DFT results

Compound & Space group & Method & Result \\
\hline
C4N4S3 & Pbcn & r²SCAN+rVV10 & electron effective mass along [001] 5.4 mₑ; conduction-band effective mass along b 7.7 mₑ; effective mass of electrons along the crystallographic a axis 22 mₑ \\
KBC4O8 & Cmcm & r2SCAN & hull distance 77 meV atom⁻¹; E_coh per atom 5.84 eV atom⁻¹; crystal density 2.03 g/cm^3 \\
Dy2PtAl6Si4 & R-3m & r2SCAN & 5d orbital population per Dy atom (occupied states) 2.2; centre of gravity of the occupied Dy 5d states with respect to the Fermi energy -3.04 eV; 5d orbital population per Pt atom (occupied states) 9.0; centre of gravity of the occupied Pt 5d states with respect to the Fermi energy -4.83 eV; 3p orbital population per Al atom (occupied states) 2.0; centre of gravity of the occupied Al 3p states with respect to the Fermi energy -4.56 eV \\
LiCdSBr & P3m1 & r²SCAN+rVV10 & electron density-of-states effective mass 0.24 mₑ; NC (300 K) 2.9e+18 per cm³; energy of the next conduction band above the lowest one 2.76 eV; mh 0.90 mₑ; density of states effective mass of holes 2.4 mₑ; 300 K effective density of valence-band states NV 9.3e+19 per cm³ \\
Ti2CuAu & P4mm & r2SCAN & calculated SOC-corrected band gap 0.00 eV \\
Pt2B & Fddd & r2SCAN & electronic density of states at the Fermi level N(EF) 0.26 per eV per atom \\
RbCuPu2Se4 & Cmcm & r²SCAN+rVV10 & electron density-of-states effective mass 5.9 mₑ; NC (300 K) 3.6e+20 per cm³; energy offset of the next same-spin conduction band 0.00 eV; mh 1.8 mₑ; density of states effective mass of holes 2.2 mₑ; 300 K effective density of valence-band states NV 8.2e+19 per cm³ \\
K2PmBiSe4 & P2/m & r²SCAN+rVV10 & conduction-band effective mass along b 0.18 mₑ; effective electron mass at 4° to the a* axis 0.57 mₑ; electron m* at 4° relative to the c axis 1.1 mₑ \\
La2Au2In3 & C2/m & r2SCAN & formation energy per atom -0.7 eV atom⁻¹ \\
Rb3Sc2UTe6 & C2/m & r²SCAN+rVV10 & 4p orbital population per Rb atom (occupied states) 6.0; occupied Rb 4p band centre relative to the VBM -12.43 eV; 3d orbital population per Sc atom (occupied states) 1.6; occupied Sc 3d band centre relative to the VBM -2.89 eV; 6d orbital population per U atom (occupied states) 2.0; 5f orbital population per U atom (occupied states) 3.2 \\
Mn3Pa2O8 & C2/m & r²SCAN+U & 3d orbital population per Mn atom (occupied states) 5.2; occupied Mn 3d band centre relative to the VBM -2.61 eV; 6d orbital population per Pa atom (occupied states) 1.6; occupied Pa 6d band centre relative to the VBM -4.69 eV; 5f orbital population per Pa atom (occupied states) 1.4; occupied Pa 5f band centre relative to the VBM -3.19 eV \\
La3Se2S & Immm & r²SCAN+rVV10 & formation energy per atom -2.3 eV atom⁻¹ \\
ZrIrGa4 & Cmcm & r2SCAN & ε′(633 nm) 3.8; ε2 at 633 nm 27 \\
La2Rh6Sb & C2/m & r2SCAN & elastic constant C44 29.1 GPa; elastic constant C55 53.8 GPa; elastic constant C66 53.5 GPa; elastic constant C15 6.8 GPa; elastic constant C25 -7.5 GPa; elastic constant C35 -1.2 GPa \\
ZrZn12 & I4/mmm & r2SCAN & spectral position of the reflectivity minimum 630 nm; dip reflectance 54 % \\
Sr2MnO3Br & P4/nmm & r²SCAN+U+rVV10 & mean net atomic charge of Sr from Bader analysis 1.57 e; mean net atomic charge of Mn from Bader analysis 1.73 e; mean net atomic charge of O from Bader analysis -1.37 e; mean net atomic charge of Br from Bader analysis -0.78 e \\